Simulation summary

crystal, space group, case, theory, remark, result
IrGe4, P3121, "Zr substituting for Ir, 1 in 6", HISS, -, N(E) within ~0.4 eV of EF 0.228 states/eV per atom
Ca5Mg4Al, P4/mmm, -, r²SCAN, -, N(E) within ~0.2 eV of EF 0.724 states/eV per atom
zirconium disilicide, C2/c, "substitutional platinum on the silicon site (next to 4 Si and 4 Zr), site fraction 1/20", HSE, -, N(E) within ~0.4 eV of EF 0.217 states/eV per atom
SrCaSb, I4/mmm, "substitutional tin on the antimony site, site fraction 1/10", vdW-DF-cx, -, net spin magnetic moment per cell 1 μB; largest single-site spin moment (m_max) 0.026 μB
Mg2Y3, P4/mmm, "(101)-oriented surface, d_slab = 10.9 Å", HSE12s, -, work function φ 3.25 eV
ordered Hf0.6Zr0.4N, I4/mmm, "substitutional oxygen on the nitrogen site (next to 1 Hf and 5 Zr), site fraction 1/25", r²SCAN+D3(BJ), doubtful: it includes the strain energy of another functional's geometry, ΔE_sub -1.29 eV
Pb2CdSeTe2, P3m1, "(11-20) surface, 4.4 Å film", HSE, -, E_vac − E_VBM 5.34 eV
CsLi2H6N3, Cmcm, "substitutional germanium on the nitrogen site (5-fold site), site fraction 1/12", r²SCAN, -, length of lattice vector a 9.195 Å; b 11.49 Å; lattice parameter c 5.369 Å; average distance from the dopant site to its 2 nearest neighbors 1.582 Å; ΔV/V (per-atom volumes) 8.968 %
MnGa4, R-3m, "Ge substituting for Mn, 1 in 6", GGA-PBEsol, -, length of lattice vector a 7.943 Å; lattice parameter c 4.798 Å; average distance from the dopant site to its 8 nearest neighbors 2.659 Å; ΔV/V (per-atom volumes) 3.571 %
MgCd3Se2Te2, P3m1, "substitutional chlorine on the selenium site (site 1 of 4), site fraction 1/12", r²SCAN, -, length of lattice vector a 4.487 Å; lattice parameter c 29.19 Å; average distance from the dopant site to its 4 nearest neighbors 2.837 Å; ΔV/V (per-atom volumes) 0.997 %
Np4SO3, Pm-3m, -, LDA+U, doubtful, N(E) within ~0.4 eV of EF 0.582 states/eV per atom; spin polarisation in the vicinity of the Fermi level 36.28 %; ΔE_mix vs. Fm-3m NpS and Fm-3m NpO -32.74 meV per atom
MgTi2Ir2, -, "slab cut parallel to the (101) plane, slab thickness of about 11 Å, indexed in the ordered cell, Ir atoms nearest the surface replaced with Co", r²SCAN, -, N(E) within ~0.2 eV of EF 0.718 states/eV per atom
InCdTiCl6, P312, -, r²SCAN, doubtful, electron effective mass 2.89 mₑ
Ag6SnSb, P4/mmm, "substitutional lead on the tin site, site fraction 1/4", MACE-MPA-0 (machine-learned potential), -, ΔE_sub 0.33 eV
CoNi2Se4, C2/m, "(001)-oriented surface, d_slab = 5.3 Å", PET-MAD-S 1.6 (machine-learned potential), -, E_surf 0.81 J m-2
Ge4P5N3, R3, -, HSE, -, calculated Eg 0.00 eV
Cs4Cl3Br, Pm-3m, "neutral Cs vacancy (next to 2 Br and 4 Cl), 32-atom cell, from the pure elements", r²SCAN+rVV10, -, defect formation energy 5.75 eV
GaAlSe3, -, two-dimensional crystal, GGA-PBEsol, -, E_vac − E_VBM 6.09 eV
Ni4Zn, I4/m, "(110)-oriented surface, d_slab = 11.8 Å", optPBE-vdW, -, calculated Eg 0.00 eV
Y7Pd2Se2, Imm2, "(010)-oriented surface, d_slab = 22.7 Å", GGA-PBEsol, -, E_surf 1.48 J m-2
Ni3Pb2S2, R-3m, "substitutional magnesium on the nickel site, site fraction 1/12", GGA-PBEsol, doubtful, ΔE_sub -0.01 eV
L12 Pd3Sn, Pm-3m, "substitutional calcium on the palladium site, site fraction 1/24", PET-MAD-S 1.6+D3(BJ) (machine-learned potential), -, ΔE_sub -0.08 eV
RuOs2Pd4, C2/m, -, PET-MAD-S 1.6 (machine-learned potential), -, enthalpy of formation 0.20 eV atom⁻¹
Li2PbGeS3Se, Cm, "(010)-oriented surface, d_slab = 18.4 Å", GGA-PBEsol, -, mean nearest-neighbour distance 2.374 Å; film thickness (nucleus to nucleus) 17.28 Å; separation of the closest pair of atoms 2.206 Å
Fe14ZnGe, Cmmm, "neutral vacant iron site (site 5 of 6), relative to the pure elements, supercell of 32 atoms", PET-OMat-S (machine-learned potential), -, defect formation energy 1.94 eV
HfZrIr4Zn2, P4/mmm, "Ta substituting for Zr, 1 in 4", r²SCAN+SOC, doubtful, N(E) within ~0.4 eV of EF 0.365 states/eV per atom
Ti3MoZn2, Cmmm, -, SevenNet-0 (machine-learned potential), -, bulk modulus B 141 GPa
Na6H2ClF3, Cm, -, HSEsol, doubtful, hole conductivity effective mass (directional harmonic mean) 1.907 mₑ
Tl3CO3F, P63/m, "substitutional indium on the thallium site, site fraction 1/12", HSE, -, calculated maximum gap around the Fermi energy 2.640 eV; calculated energy gap between occupied and unoccupied states 2.640 eV
HfIrIn, P-62m, "(10-10) surface, 15.5 Å film", r²SCAN+SOC, -, E_surf 1.96 J m-2
ordered Ga0.5Al0.5Sb, C222, "substitutional selenium on the antimony site, site fraction 1/16", r²SCAN, "doubtful: the cells may differ in a second way, such as a distortion that only some of them made, so their differences needn't come from the stated change", ΔE_sub -0.69 eV
Pd5HgAs, P4/mmm, "substitutional nickel on the palladium site (12-fold site), site fraction 1/20", r²SCAN, -, length of lattice vector a 4.007 Å; lattice parameter c 7.048 Å; average distance from the dopant site to its 12 nearest neighbors 2.827 Å; ΔV/V (per-atom volumes) -0.836 %